Simulation summary

1. InLuZn in P-62m, on the lattice of MgLuZn: DFT-PBEsol lowest optical phonon at the zone centre (negative if imaginary) 71.93 cm⁻¹
2. rhombohedral Pb$_4$CdS$_3$Se$_2$ in R3m: DFT-PBEsol lowest optical phonon at the zone centre (negative if imaginary) 34.95 cm⁻¹